DFT results

| Compound | System | Method | Remark | Effective coordination number (ECN) in cation layer 1 from the surface, top and bottom averaged | Effective coordination number (ECN) in cation layer 2 from the surface, top and bottom averaged | Effective coordination number (ECN) in cation layer 3 from the surface, top and bottom averaged | Effective coordination number (ECN) in cation layer 4 from the surface, top and bottom averaged |
|---|---|---|---|---|---|---|---|
| vacuum-separated HfO2 (201) slab containing 8 cation planes and constructed from the antipolar orthorhombic structure (space group Pbca) | orientation given for a 10.0 × 5.2 × 5.0 Å bulk cell, each surface carrying 6 adsorbed H2O per 74 Å² | r²SCAN+rVV10 | not checked against measurements | 6.3 | 6.9 | 6.9 | 6.85 |
| a free-standing (100) film of 8 cation layers cut from rock salt (Fm-3m) AlN | 2×2 cell, with 3 H2O taken up on each face per 32 Å² cell | r²SCAN+rVV10 | not checked against measurements; it may have no barrier to the lower form; only metastable | 5.1 | 6.0 | 6.0 | 6.0 |